LAK run on Ti3Cu (space group Fm-3m, cubic), in the unit cell of Ti3Ir (remark: doubtful: the cells may be in different spin or electronic states, so their differences needn't come from the stated change) finished: total magnetic moment per atom = 1.2 μ_B/atom
GGA-PBEsol run on HfV2N (space group P4/nmm, tetragonal), in the unit cell of HfTa2N finished: total magnetic moment per atom = 0.1 μ_B/atom
r2SCAN meta-GGA run on SrMn2Sb2 (space group P-3m1, trigonal) (remark: not the ground state; doubtful: it relaxed to a cell whose proportions differ from the given one's by over 8%) finished: total magnetic moment per atom = 2.0 μ_B/atom
GGA-PBEsol run on PbRhCl6 (space group R-3m, rhombohedral), in the unit cell of BaRhCl6 finished: total magnetic moment per atom = 0.1 μ_B/atom